Simulation summary

formula  case  functional  remark  result
nitrided SiO$_2$ on Si$_{0.75}$Ge$_{0.25}$(110) pseudomorphically strained to Si  Si dangling bond (backed by two Si and one Ge) (charge -1; 0.6 Å into the Si0.75Ge0.25 from the interface; nearest its centre are Si at 0.0 Å, Si at 2.4 Å and Si at 2.4 Å) in a stack  PBEsol on HSE06 geometries  atoms' shifts narrowly missed their lab check; one small model of the interface  Si 2p ΔBE due to the defect (initial state, single atom, r = 0.0 Å from the defect centre) -1.00 eV; defect-induced initial-state Si 2p binding-energy shift averaged over 2 atoms 2.4 Å from the defect center -0.52 eV; Ge 2p ΔBE due to the defect (initial state, single atom, r = 2.4 Å from the defect centre) -0.50 eV; O 1s ΔBE due to the defect (initial state, single atom, r = 3.2 Å from the defect centre) -0.44 eV; O 1s ΔBE due to the defect (initial state, single atom, r = 3.4 Å from the defect centre) -0.46 eV; O 1s ΔBE due to the defect (initial state, single atom, r = 3.5 Å from the defect centre) -0.34 eV
Si(001)/SiO$_2$/HfO$_2$ stack  O vacancy (charge 0; 0.1 Å into the amorphous SiO2 from the Si/SiO2 interface at the channel's upper face; nearest its centre are Si at 1.3 Å, Si at 1.3 Å and O at 2.2 Å) in a stack  PBEsol on HSE06 geometries  atoms' shifts narrowly missed their lab check; one small model of the interface  defect-induced initial-state Si 2p binding-energy shift averaged over 2 atoms 3.7 Å from the defect center -0.05 eV; defect-induced initial-state O 1s binding-energy shift averaged over 2 atoms 3.8 Å from the defect center -0.01 eV; defect-induced initial-state O 1s binding-energy shift averaged over 2 atoms 3.9 Å from the defect center -0.03 eV; Si 2p ΔBE due to the defect (initial state, single atom, r = 4.2 Å from the defect centre) 0.01 eV
SiO$_2$/4H-SiC(11$\bar{2}$0) interface  N on C's site with added H (charge +2; 0.5 Å into the 4H-SiC from the interface; nearest its centre are Si at 1.0 Å, O at 1.1 Å and H at 1.8 Å) in a stack  PBEsol on HSE06 geometries  atoms' shifts narrowly missed their lab check; one small model of the interface  Si 2p ΔBE due to the defect (initial state, single atom, r = 1.0 Å from the defect centre) 2.30 eV; O 1s ΔBE due to the defect (initial state, single atom, r = 1.1 Å from the defect centre) 3.80 eV; C 1s ΔBE due to the defect (initial state, single atom, r = 2.4 Å from the defect centre) 1.23 eV; Si 2p ΔBE due to the defect (initial state, single atom, r = 2.5 Å from the defect centre) 1.69 eV; Si 2p ΔBE due to the defect (initial state, single atom, r = 2.6 Å from the defect centre) 1.50 eV; Si 2p ΔBE due to the defect (initial state, single atom, r = 2.7 Å from the defect centre) 1.60 eV